First-principles data

Compound, Space group, Functional, Result
GaRuO₄, No. 109, r2SCAN+rVV10, largest altermagnetic band splitting 0.69 eV; mean altermagnetic band splitting 0.150 eV; energy gain of the most stable altermagnetic configuration over the lowest non-altermagnetic one 23.8 meV per magnetic atom
CuZrF6, I4/mmm, DFT (PBE), density 3.28 g/cm^3; energy above the convex hull of competing phases 2 meV per atom; atomisation energy per atom 4.96 eV atom⁻¹